Compound, Symmetry, System, Functional, Result
Ba3SrNb2O9, P63/m, -, G0W0 from r²SCAN, calculated G0W0 band gap 5.77 eV
Y2MoO6, P212121, -, r²SCAN+U, calculated density 5.30 g/cm^3; energy above the lowest-energy combination of other phases 34 meV atom⁻¹
BaY2S4, #62, -, evGW0, calculated band gap 3.49 eV
TaNb5C6, #12, -, DFT (r2SCAN), calculated band gap 0.00 eV
Fe2Co2Al, #166, -, r²SCAN+rVV10, maximum local magnetic moment 2.82 μ_B; μ_0M_s 1.71 T; modulus of the electron spin polarization P(E_F) 24 %; energy by which FM order is favored over the best competing order 179 meV per magnetic atom
Mg3MoO6, #146, (0001) surface, r²SCAN+U, surface energy γ 0.98 J m-2
ferrous pseudobrookite (FeTi2O5), -, "(0 1 1) surface, on: anion", r²SCAN+U, H adsorption energy at an anion site 0.28 eV
YBi3S6, #11, -, r²SCAN+rVV10, atomic volume 25.1 Å3/atom
orthorhombic BaSi2, #62, -, "r²SCAN, with faces that a learned potential relaxed and DFT didn't", energy of formation of a 5 nm nanocrystal based on surface slabs optimised with an ML potential instead of DFT -0.309 eV/atom
Cu2Al2Se3S, C2, -, hybrid DFT (HSE06), atomic volume 21.1 Å3/atom
In2WO6, #19, F in an interstitial position, "the study of a defect (r²SCAN, against HSE06's band edges)", E_f(defect) at E_F = (E_V + E_C)/2 for the most favorable chemical potentials 2.37 eV; interstitial formation energy at mid-gap (elemental reference) -0.46 eV
Gd3AlO, #127, -, DFT (r2SCAN), atomic volume 22.2 Å3/atom
La2Zn5Al, Cmcm, (112) surface, r²SCAN+rVV10, surface energy γ 1.28 J m-2
HfTi3N, #12, -, DFT (r2SCAN), bulk modulus 143 GPa
ThCr2Si2-type BaNi2As2, -, "(1 0 5) surface, spin polarisation off", DFT (r2SCAN), WF 2.95 eV
ordered Mg0.2Zn0.8S, #82, -, r²SCAN+rVV10, calculated band gap 2.96 eV
Sc3AsTe3, #11, (1 0 0) surface, DFT (r2SCAN), WF 5.22 eV
YBO3, #62, (1 0 1) surface, r²SCAN+rVV10, surface energy γ 0.98 J m-2
Ag2ZnGeTeS3, #8, -, r²SCAN+rVV10, calculated density 5.22 g/cm^3; energy above the lowest-energy combination of other phases 70 meV atom⁻¹; cohesive energy of the solid 3.33 eV/atom
CCl2F2, #43, -, r²SCAN+rVV10, calculated band gap 5.98 eV
SrZn4O5, #156, -, DFT (r2SCAN), "energy of the next band above the CBM at the same k-point, relative to the CBM 0.83 eV; minimum energy spacing between the highest and second-highest valence bands near the band edge 0.00 eV; smallest principal effective mass of holes 1.38 m_0; magnitude of the exchange splitting of the valence band edge 0.00 eV; energy separation between the highest and second-highest valence bands at the VBM k-point 0.00 eV"
TeSe6Cl2, #15, substitutional Sb on the Te site, "r²SCAN+rVV10, against HSE06's band edges", deepest defect level measured from the nearest band edge 0.79 eV; donor ionisation energy (E_C − E_D) 1.84 eV; dopant acceptor ionization energy E_A − E_V 0.79 eV
Hf4Rh5Ir, #12, -, DFT (r2SCAN), magnetic moment per atom 0.00 Bohr magnetons per atom
D019 GdAl3, -, -, DFT (r2SCAN), shear modulus G 48 GPa; Young's modulus of elasticity 117 GPa